fourfold vacancy beside La in polar HfO2 at Δμ(O) = −2 eV; r²SCAN (Freysoldt) (remark: Fermi level 2 eV below the conduction edge); formation energy 3.90 eV